DFT (r2SCAN) run on Rh2Sb [Fm-3m] finished: average partial charge on rhodium by Bader partitioning = -0.35 e, average partial charge on antimony by Bader partitioning = 0.69 e
DFT (r2SCAN) run on ZrTiSi2 [P21/m] finished: shortest Si–Si bond length = 2.41 Å, d_NN(Ti–Si) = 2.61 Å, d_NN(Zr–Si) = 2.68 Å
DFT (r2SCAN) run on intermetallic NbAl [No. 11] finished: CIELAB lightness L* = 77, a* = 3, CIELAB b* = -1, C*_ab = 3
DFT (r2SCAN) run on yttrium rhodium antimonide YRh2Sb [No. 11] finished: average QTAIM atomic volume of Y = 14.4 Å³, average QTAIM atomic volume of Rh = 19.9 Å³, average QTAIM atomic volume of Sb = 21.5 Å³